{"formula": "Sc2InGaN4", "sg": "Cmmm", "xc": "PET-OMAD-S+D3(BJ) (machine-learned potential)", "average volume per atom [A^3/atom]": 10.9}
{"formula": "manganese germanide Mn5Ge", "sg": "P-3m1, No. 164", "xc": "DFT-r2SCAN", "ΔE_f [eV/atom]": 0.07}
{"formula": "Nb2Ir3 intermetallic", "sg": "Immm, No. 71", "xc": "DFT-PBEsol", "ΔE_f [eV/atom]": -0.47}
{"formula": "InNi2Ga intermetallic", "sg": "P4/mmm, No. 123", "xc": "DFT-HSE06", "average volume per atom [A^3/atom]": 13.6}
{"formula": "Mn2CdSi", "sg": "P4/mmm", "xc": "AM05", "remark": "doubtful: it includes the strain energy of another functional's geometry", "ΔE_f [eV/atom]": -0.04}
{"formula": "Ca2V2O7 (calcium pyrovanadate)", "sg": "P-1, No. 2", "case": "+1.5% uniaxial strain along [010]", "xc": "DFT-PBEsol", "lowest optical phonon frequency at Γ (imaginary shown as negative) [cm⁻¹]": 66.42, "⟨ε_∞⟩": 4.051, "directionally averaged long-wavelength refractive index": 2.013}
{"formula": "AgSeO3", "sg": "P2_1/m, No. 11", "case": "+4.5% biaxial strain in the (001) plane, other dimensions held", "xc": "DFT (LDA)", "calculated direct band gap [eV]": 0.787}
{"formula": "SrCuZn2In", "sg": "Imm2", "xc": "DFT-PBEsol", "isotropic aggregate V_P [km s⁻¹]": 3.705, "transverse elastic wave velocity in the polycrystal [km s⁻¹]": 1.831, "θ_D from the mean sound velocity [K]": 223.6}
{"formula": "magnesium lead mercury telluride Mg2PbHgTe4", "sg": "P3m1, No. 156", "xc": "DFT-HSE06", "ΔE_f [eV/atom]": -0.64}
{"formula": "CdIn2Se2Te2", "sg": "C2, No. 5", "xc": "DFT (LDA)", "harmonic mean of the directional hole effective masses [m_e]": 0.120}
{"formula": "Sn5Si2C", "sg": "Cmm2", "xc": "HSEsol", "calculated energy band gap [eV]": 0.00}
{"formula": "Cr4Se5S3", "sg": "Cm", "xc": "DFT-HSE06", "remark": "doubtful: it includes the strain energy of another functional's geometry", "formation energy referenced to the P63/mmc phases of CrS2 and CrSe2 [meV per atom]": 0.215}
{"formula": "WTiSiGe3", "sg": "C2, No. 5", "xc": "DFT-PBEsol", "isotropic aggregate V_P [km s⁻¹]": 5.691, "transverse elastic wave velocity in the polycrystal [km s⁻¹]": 3.288, "θ_D from the mean sound velocity [K]": 442.6}
{"formula": "neodymium gold zinc silicide Nd2AuZnSi2", "sg": "P-6m2, No. 187", "xc": "optB88-vdW+U+SOC", "calculated energy band gap [eV]": 0.00}
{"formula": "zinc cadmium tin antimonide ZnCdSn2Sb4", "sg": "I-4, No. 82", "xc": "PET-OMat-S (machine-learned potential)", "remark": "without LO-TO splitting", "maximum zone-center phonon frequency (no LO-TO splitting) [cm⁻¹]": 175}
{"formula": "In4BPSb4", "sg": "R3m, No. 160", "xc": "DFT-HSE06", "density of states within about 0.2 eV of the Fermi energy [states/eV per atom]": 0.096}